Computed values

| crystal | symmetry | system | functional | remark | result |
|---|---|---|---|---|---|
| splitting of chemisorbed MoO2 into adsorbed MoO and an oxygen adatom on Si-terminated Mo3Si(110) | - | - | rev-vdW-DF2 | this method missed its lab check | activation barrier from the adsorbed reactant 1.22 eV |
| reaction Al(CH3CH(CH2)CH3)(Cp)* → Al(CH3CH(CH2)CH3)* + (Cp)* on Al-terminated θ-CuAl2(001) | - | - | rev-vdW-DF2 | this method missed its lab check; a bond is so stretched that an adsorbate may be little more than its pieces; the path may not begin at the reactant's pose; no saddle was found on the path | energy of the proposed path's top above the adsorbed reactant 0.00 eV |
| substitutional defect Zn_Mo in an unsupported 2H-MoS2 sheet one monolayer thick | - | - | HSE06 | not checked against measurements | formation energy when neutral (from hcp Zn and bcc Mo) 5.86 eV |
| gas-phase ion-pair formation e⁻ + InMe3(CO) → InMe3⁻ + CO⁺ + e⁻ | - | - | CCSD(T)//ωB97X-D3(BJ) | not checked against measurements | thermochemical threshold energy at 0 K 13.90 eV |
| α-Si3N4 | P31c | interstitial Zn | DD-RSH-CAM | a lower state may be missing; the guest may have taken a host atom's site; the carriers may be the host's own; a charge may not be stable; this method missed its lab check | transition level above valence band (-3/-4) 6.39 eV; transition level below conduction band (-3/-4) 0.86 eV |
| α-cristobalite SiO2(101) with 4.9 Q³ silanols/nm² | - | C atom (in C8H19HfN2; bonded to 3 H and C; one of 4 alike) of the adsorbed product of the step O-Hf(NEt2)3* → O-Hf(NEt2)(NEtCHMe)* + HNEt2 (earlier: Hf(NEt2)4 binds at O-H and loses NEt2 as HNEt2), 0.61 nm⁻² coverage | r2SCAN on r2SCAN+rVV10 geometries | the product may have lower forms | Bader charge of C (ground state) -0.01 e; Bader charge of C (with the core hole, counting its charge) -1.12 e; adsorbate's gain of Bader electrons with the core hole (which overstates the charge transfer) 0.07; range of the initial-state C 1s shifts over the like atoms (highest less lowest) 0.56 eV |
| BCl* → B* + Cl* on Rh(211) | - | - | rev-vdW-DF2 | not checked against measurements | reaction energy (each species adsorbed separately) -0.57 eV |
| reaction NbCl5(g) + SiH2Cl2(g) → Nb(SiHCl2)Cl4(g) + HCl(g) | - | - | ωB97X-D3(BJ) | - | Nb-Cl distance (reacting bond in the first reactant) 2.30 Å; Nb-Cl Mayer bond order (reacting bond in the first reactant) 1.13; Hirshfeld charge on the Nb in the first reactant 0.74 e; H-Si distance (reacting bond in the second reactant) 1.47 Å; H-Si Mayer bond order (reacting bond in the second reactant) 0.94 |
| amorphous Al2O3 film with TiN(001) top and bottom electrodes | - | O atom (bonded to 3 Al at 1.76 to 1.92 Å; 4.1 Å into the amorphous Al2O3 from the electrode's outer plane) in a stack | r2SCAN | one small model of the interface; the stack has a lower, rebuilt form | Bader charge of O (ground state) -1.72 e; gain of electrons on the atom with a core hole (in the bands within about 1 eV of the Fermi level) 0.00 |
| Li/B co-substituted wurtzite ZnO with cation-site fractions of 4.17% Li and 4.17% B | - | unstressed, disorder represented by a single Zn44Li2B2O48 quasirandom cell | r2SCAN+rVV10 | - | density 5.628 g/cm³; effective polar phonon frequency (perpendicular to c) 406 cm-1; effective polar phonon frequency (along c) 393 cm-1 |
| O interstitial in amorphous In-Ga-Zn-O (In:Ga:Zn = 2:3:1) | - | peroxide-type site, coordination in charge state 0: O_a (Ga 1.94 Å, In 2.12 Å), O_b (Ga 2.00 Å, In 2.61 Å) | r2SCAN | a learned potential made the glass; not checked against measurements, and a related check on crystals missed; a single hole may be bound too weakly; one site in one model; includes a lasting rearrangement of the glass | effective correlation energy U 0.09 eV |
| adsorbed AlH(CH3)2 on the Al-terminated γ-TiAl(110) surface | - | - | detailed balance with unit sticking on optB88-vdW//rev-vdW-DF2 | the same calculation in rev-vdW-DF2 missed its lab check on binding energies | log10 of the desorption rate constant in s⁻¹ (200 °C) 2.5; log10 of the desorption rate constant in s⁻¹ (300 °C) 5.1; log10 of the desorption rate constant in s⁻¹ (400 °C) 7.0 |